Crystal; System; Theory; Remark; Minimum bond length from adsorbed-species cobalt to surface phosphorus [Å]; Longest intra-adsorbate Co-P bond length [Å]; Longest intra-adsorbate F-P bond length [Å]
Co(PF₃)₄ on Co/Si-terminated CoSi(100) with 5.1 preadsorbed P atoms/nm²; simulation cell of 1.56 nm² in the surface plane; rev-vdW-DF2; the surface itself rearranges; 2.52; 2.10; 1.59